As5 B1 Ga3 In1 (R3m), P = 6 GPa / WC / density of states within about 0.2 eV of the Fermi level: 0.029 states/eV per atom
GaAs (P63/mmc) / optB88-vdW / density of states within about 0.2 eV of the Fermi level: 0.441 states/eV per atom / mean Fermi velocity: 8.280 10⁵ m/s
PtGe (P-6m2) / WC (remark: doubtful: it relaxed to a cell whose proportions differ from the given one's by over 8%) / density of states within about 0.2 eV of the Fermi level: 0.283 states/eV per atom / mean Fermi velocity: 4.269 10⁵ m/s
Al5 Co1 Ti2 (P4/mmm), P = 3 GPa / LDA+SOC / density of states within about 0.2 eV of the Fermi level: 0.675 states/eV per atom / largest spin moment on one atom: 0.269 μB / largest orbital moment on one atom, in size: 0.020 μB
Ag2 Cd1 Pd4 Zn1 (P4/mmm) / HSE06 hybrid DFT / density of states within about 0.2 eV of the Fermi level: 0.218 states/eV per atom
Sr2IrInO6 (C2/m) / optB88-vdW / density of states within about 0.2 eV of the Fermi level: 0.499 states/eV per atom / spin polarisation near the Fermi level: -75.22 % / largest spin moment on one atom: 1.034 μB
Au1 Ca2 Pt1 (Amm2) / HSE06 hybrid DFT / density of states within about 0.2 eV of the Fermi level: 0.323 states/eV per atom / mean Fermi velocity: 6.905 10⁵ m/s
Ge1 Ir8 (I4/mmm), ε_biax = +1% in the (110) plane / r2SCAN meta-GGA / density of states within about 0.2 eV of the Fermi level: 1.146 states/eV per atom / energy relative to the unstrained cell: 3.152 meV/atom / mean in-plane stress, positive in tension: 3.560 GPa